Task: estimate the DFT-r2SCAN result for hexagonal GaCoNb (P-62m).
Answer: lightness (L*) 81, CIE a* 0.00, colour coordinate b* 0.00 and chroma C* 0.00

Q: What does DFT-r2SCAN give for Ba3Mg3Ag8 (Immm)?
A: The lightness (L*) is 86, the CIE a* is 0.00, the colour coordinate b* is 2 and the chroma C* is 2.